## PTaO$_4$ in Cm, #8
HSE06 results
calculated direct band gap: 3.520 eV

## CaZnAsF in P4/nmm, #129
r2SCAN results
calculated direct band gap: 1.488 eV